DFT results

DFT-r2SCAN predicts that Pd9AuBi2 (P4/mmm) has a L* value of 85, an a* (CIELAB colour) of -1, a colour coordinate b* of 3 and a chroma C* of 3.
DFT-r2SCAN predicts that Bi$_{2}$PoO$_{4}$Se (P4/mmm) has a CBM effective mass of 0.22 m_0.